Calculated properties

* Hf(MeCp)2Me(OMe) adsorbed on α-cristobalite SiO2(101) with 2.4 OSiMe3 and 2.4 OH per nm², molecular adsorption, coverage 0.61 nm⁻²: r2SCAN+rVV10 (remark: not checked against measurements; one of several forms of this termination) ΔE$_{ads}$ (negative means binding) -0.75 eV